First-principles data

Q: What does HSE06 hybrid DFT give for substitutional In on the Zr site (In_Zr) in zircon-type ZrSiO4?
A: The nearest-neighbor In-O distance (charge state +1) is 2.07 Å, the distance of the In atom from the lattice site, charge +1 is 0.26 Å, the nearest-neighbor In-O distance (charge state -1) is 2.17 Å and the distance of the In atom from the lattice site, charge -1 is 0.00 Å.

Q: What does r2SCAN+rVV10 give for the reaction RuO4 → RuO4* (in which the surface's Si-N bond parts) at a full inhibitor layer of 1,2,4-triazole (bound by triazole + NH2* → C2H2N3* + NH3; 3.4 per nm²), less one molecule per cell, on amorphous Si3N4 with surface densities of 4.3 NH2 and 4.3 NH per nm² (surface cell area 1.16 nm²) (remark: not checked against measurements; from a constrained structure, not a true saddle; its edge-sharing tetrahedra may be unusually reactive; one patch of a glass that a learned potential made; the slab has a lower form)?
A: The transition-state energy relative to the separated reactants is 2.66 eV, the surface reaction barrier starting from the adsorbed state is 3.29 eV and the E_TS(inhibited) − E_TS(uninhibited), each at its best site is 2.26 eV.

Q: What does rev-vdW-DF2 on r2SCAN+rVV10 geometries give for the reaction Ca-O + H2O → Ca-OH + H-O of one molecule with one Ca-O bond in amorphous CaMgSi2O6 network (mean from a sample of 2 typical bonds) (remark: barely checked against measurements; a learned potential made the glass; probably about 0.2 eV too low, to judge by coupled cluster on molecules; the search is unsure in glasses with a metal; many such bonds gave no path; the molecule may have easier ways to react; at some sites the attacked bond doesn't fully break)?
A: The E(TS) − E(free molecule) − E(empty glass) is 1.24 eV.

Q: What does RPBE//rev-vdW-DF2 give for the reaction Rh(C2H4)2(Cp)* → Rh(cyclo[CCHCHCHCH])(C2H4)2* + H* on Rh(111) precovered with 12.7 H per nm² (supercell area of 1.57 nm²)?
A: The coverage-induced shift of the transition-state energy from its clean-surface value, both relative to the gas phase is 0.12 eV.

Q: What does HSE06 ΔSCF on r2SCAN+rVV10 geometries give for a C atom (in C2H5; bonded to 3 H and C) of reacted ZnEt2 (split into C2H5Zn (on O) and C2H5 (on Al)) on amorphous Al2O3 surface with OH at an areal density of 7.2 nm⁻² (adsorption density 0.45 nm⁻²) (remark: its lab check passed, but had no case like this; one small patch, and a learned potential made the glass; the surface is metastable, as it has a lower form; other products may be lower)?
A: The E_B(C 1s) (adsorbate-free surface E_vac = 0, calibrated to one experimental line) is 289.49 eV.

Task: estimate the ωB97M-V//ωB97X-D3(BJ) result for gaseous Mo(O)EtCl (name: chloro(ethyl)oxomolybdenum) (remark: not checked against measurements).
Answer: vertical electron detachment energy of the rearranged anion 2.48 eV

Q: What does HISS give for the Mo interstitial (Mo_i) in m-HfO2 (spin magnetic moments of 1 and 0 μB in charge states -3 and -4, respectively) (remark: one charge is never the lowest (negative U); such values missed their lab check)?
A: The E_abs for electron photoemission to the conduction band from q = -4 (vertical) is 1.24 eV.

Task: estimate the RPBE result for interstitial-site O at the 22° asymmetric boundary joining (10 -9 -1 7) and (5 -11 6 7) grain surfaces in Ru (hcp) (position 1 in the MLIP stability order of 136 sites (most stable = 1), coverage of 0.84 solute atoms per nm²) (remark: not checked against measurements).
Answer: segregation energy vs. lowest-energy bulk site in Ru (E_seg < 0: bound) -2.25 eV

Q: What does ωB97M-V//ωB97X-D3(BJ) give for the gas-phase dissociative ionization e⁻ + As(tBu)Cl2 → As(tBu)Cl + Cl⁺ + 2 e⁻ (remark: not checked against measurements)?
A: The E_th (thermochemical, 0 K) is 16.35 eV.

Q: What does RPBE//rev-vdW-DF2 give for Cu(acac) adsorbed on Al-terminated θ-CuAl2(001) (acac: acetylacetonate) (remark: the same calculation in rev-vdW-DF2 missed its lab check; the surface itself rearranges)?
A: The ΔE_f [Cu(s), CH4(g), H2O(g), H2(g) reference] is 5.20 eV.

Q: What does r2SCAN+rVV10 give for CO adsorbed on TiN(111) terminated by a NH monolayer that continues the N sublattice (1.08 intact molecules per nm²) (remark: an idealized termination; a bond of the surface opens)?
A: The q_ads (Bader, net) is 0.84 e and the Φ(with adsorbate) − Φ(without adsorbate) is 0.39 eV.

Q: What does transition-state theory on r2SCAN+rVV10 give for the reaction Si-O + H2O → Si-OH + H-O of one molecule with one Si-O bond in amorphous Na2Si2O5 (at one 1.57 Å bond picked for a low transition state, with the attacked Si bonded to 4 O, and the leaving O to 1 Si and 3 Na at angles of 92°, 100° and 147° to the bond) (remark: not checked against measurements; a learned potential made the glass; other bonds change too; may be several orders of magnitude too high; the search is unsure in glasses with a metal; the attacked bond doesn't fully break; no tunnelling or back reaction)?
A: The log10 per-bond rate (s⁻¹, equilibrated with 1 bar of gas, 25 °C) is 2.7.

Q: What does r2SCAN meta-GGA give for an ordered alloy with Sc on 1 of 2 Al sites in AlN (P63mc) (wurtzite structure, neutral AlScN2 cell of symmetry P3m1, Sc fills whole (0001) planes)?
A: The mean lattice parameter ⟨a⟩ (host-cell basis) is 3.320 Å, the mean c lattice constant per host cell is 5.168 Å and the volume change per Sc atom relative to the pure host is 7.8 Å3.

Q: What does r2SCAN meta-GGA give for polar orthorhombic ZrO2 whose cation sites are 12.5% Al and 6.25% Ti, with 3.12% of the O sites vacant to compensate (fully relaxed, one Zr26Al4Ti2O62 special quasirandom structure (SQS), single-domain, x_1 along the long axis and x_3 along P, with P referenced to fluorite) (remark: not checked against measurements)?
A: The elastic stiffness C44 is 68 GPa, the elastic stiffness C55 is 39 GPa and the elastic stiffness C66 is 75 GPa.

Q: What does r2SCAN-D4//ωB97X-D3(BJ) give for the gas-phase ion-pair dissociation e⁻ + AuF3 → AuF2⁺ + F⁻ + e⁻ (remark: not checked against measurements)?
A: The E_th (thermochemical, 0 K) is 10.45 eV.

Task: estimate the r2SCAN+SOC + Boltzmann transport with a constant relaxation time result for Li2PdH2 (I4/mmm) (r2SCAN structure) (remark: the same calculation in r2SCAN missed its lab check on Hall coefficients for a constant mean free path; so anisotropic that a polycrystal's value can lie far from the mean).
Answer: ordinary Hall coefficient R_0 at 295 K in a weak field parallel to a (negative for electron-like carriers) -4.25 ×10⁻¹⁰ m³/C, ordinary weak-field Hall coefficient at 295 K with the field along the c axis (negative for electron-like carriers) -6.09 ×10⁻¹⁰ m³/C and 295 K ordinary Hall coeff. (low field, avg. over directions, − for electrons, + for holes) -4.87 ×10⁻¹⁰ m³/C

Q: What does HSE06 (relaxed in HSE06) give for H_i in a-In-Zn-O (In:Zn = 1:5) (model 4 (150 atoms/cell)) (remark: a learned potential made the glass; the activation energy is too high, to judge by measurements)?
A: The long-range migration barrier from the lowest-energy site, charge state +1 is 1.12 eV.

Q: What does LC-ωPBE-D3(BJ)/SMD//B3LYP-D4 give for the aqueous cleavage of the Ta-O bond of TaO(OH)2-OTaO(OH)2 (a cluster model of Ta2O5) by oxalic acid (3 further explicit waters, etchant at 1 mol/L) (remark: this method missed its lab check; includes the metal's uptake of water; the metal may hold too few waters; forms with a further bridge, which can be much lower, were left out)?
A: The relative Gibbs energy of the pre-reactive complex (25 °C, separated reactants as zero) is -67.8 kJ/mol and the product-complex free energy at 25 °C, referenced to the free reactants is -94.7 kJ/mol.

Task: estimate the ωB97M-V//ωB97X-D3(BJ) result for dissociative electron ionisation of an isolated AlOCl2 molecule into AlCl2⁺, atomic oxygen and 2 outgoing electrons (remark: not checked against measurements).
Answer: E_th (thermochemical, 0 K) 12.38 eV

Q: What does scalar-relativistic CCSD(T) give for the Ru–Sn pair (neutral atoms, isolated) (energies in the center-of-mass system, collision at zero impact parameter, lowest state found) (remark: not checked against measurements)?
A: The internuclear separation at closest approach for E = 1 eV is 1.918 Å, the internuclear separation at closest approach for E = 3 eV is 1.848 Å, the internuclear separation at closest approach for E = 10 eV is 1.691 Å, the internuclear separation at closest approach for E = 30 eV is 1.485 Å and the internuclear separation at closest approach for E = 100 eV is 1.210 Å.

Q: What does B2GP-PLYP-D3(BJ)//ωB97X-D3(BJ) give for electron-impact ion-pair formation from gas-phase SiF3(OCH2CF3) yielding SiF3⁻ and rearranged OCH2CF3⁺ (remark: not checked against measurements)?
A: The E_th (thermochemical, 0 K) is 10.86 eV.

Task: estimate the HSE06-D3(BJ)//r2SCAN+rVV10 result for the etch step (*O)SiF3 + HF(g) → *OH + SiF4(g) (HF breaking the last Si-O back bond, with a neighbouring group of the surface as the proton's relay; once the site has reacted with 2 HF) on amorphous SiO2 with a surface concentration of 1.4 free –OH sites/nm² (Si site, reactant r(Si-F) = 1.56, 1.57, 1.58 Å and r(Si-O) = 1.59 Å, rupture of the 1.59 Å bond, A_cell = 1.45 nm²) (remark: r2SCAN+rVV10 missed its lab check on barriers; a lower path may exist; one patch of a glass that a learned potential made; one site of one small amorphous model; the surface is metastable, as it has a lower form).
Answer: E_act (adsorbed reactants → TS) 2.02 eV, transition-state energy relative to the separated reactants 1.60 eV and energy barrier for the back reaction from the adsorbed product complex 1.81 eV

Q: What does ωB97M-V//ωB97X-D3(BJ) give for gaseous LaMe⁻ (anion of: methyllanthanum)?
A: The multiplicity of the most stable spin state is 2.

Task: estimate the ωB97X-D3(BJ) result for gaseous CF3COMe⁻ (doublet, anion of: 1,1,1-trifluoroacetone).
Answer: ZPVE 1.589 eV